Simulation summary

Crystal  Case  Functional  Remark  Result
a-InGaZnO4 (cooling rate 3 K/ps)  nearest metal to an H on metal at an O vacancy holding one H (charge -1; with two electrons trapped on metals)  r²SCAN ΔSCF  not checked against measurements; a learned potential made the glass; some sites may ionize in a larger cell; most sites are probably less stable than at charge +1  Zn 2p ΔBE spread (1σ over the 7 selected sites that are Zn) 0.25 eV
indium zinc oxide (amorphous, 2 In per 1 Zn)  nearest metal to an H on metal at interstitial H (charge -1)  HSE06 ΔSCF on r²SCAN geometries  not checked against measurements; a learned potential made the glass; most sites probably have a lower form  Zn 2p ΔBE spread (1σ over the 4 selected sites that are Zn) 0.21 eV
amorphous indium gallium zinc oxide with an atomic ratio of In:Ga:Zn = 1:3:6  metal atom (of those within 4 Å) whose 1s level changes most at interstitial H (charge +1)  HSE06 ΔSCF on r²SCAN geometries  not checked against measurements; a learned potential made the glass; some sites aren't minima in HSE06; some sites include a lasting rearrangement of the glass  Zn 2p ΔBE spread (1σ over the 10 selected sites that are Zn) 0.44 eV
amorphous indium gallium zinc oxide with an atomic ratio of In:Ga:Zn = 3:1:1  random atom, defect-free  HSE06 ΔSCF on r²SCAN geometries  not checked against measurements; a learned potential made the glass  site-to-site variation (1σ) in the Zn 2p core-level shift across 8 sites 0.15 eV
amorphous indium gallium zinc oxide with an atomic ratio of In:Ga:Zn = 4:2:3  nearest metal to an H on metal at an O vacancy holding one H (charge -1; with two electrons trapped on metals)  LAK ΔSCF on r²SCAN geometries  not checked against measurements; a learned potential made the glass; most sites may ionize in a larger cell; most sites are probably less stable than at charge +1  Zn 2p ΔBE spread (1σ over the 5 selected sites that are Zn) 0.21 eV
amorphous In-Zn oxide (In:Zn = 1:5)  metal atom (of those within 4 Å) whose 1s level changes most at interstitial H (charge +1)  r²SCAN ΔSCF  not checked against measurements; a learned potential made the glass; most sites include a lasting rearrangement of the glass  Zn 2p ΔBE spread (1σ over the 7 selected sites that are Zn) 0.23 eV
gallium zinc oxide (amorphous, 1 Ga per 2 Zn)  metal with a share of the trapped electrons at an O vacancy holding one H (charge -1; with two electrons trapped on metals)  r²SCAN ΔSCF  not checked against measurements; a learned potential made the glass; some sites may ionize in a larger cell; some sites include a lasting rearrangement of the glass; most sites are probably less stable than at charge +1  Zn 2p ΔBE spread (1σ over the 6 selected sites that are Zn) 0.41 eV
amorphous indium gallium zinc oxide with an atomic ratio of In:Ga:Zn = 2:1:1  metal atom (of those within 4 Å) whose 1s level changes most at an O vacancy (charge +2)  LAK ΔSCF on r²SCAN geometries  not checked against measurements; a learned potential made the glass; some sites aren't minima in HSE06; most sites include a lasting rearrangement of the glass  Zn 2p ΔBE spread (1σ over the 9 selected sites that are Zn) 0.16 eV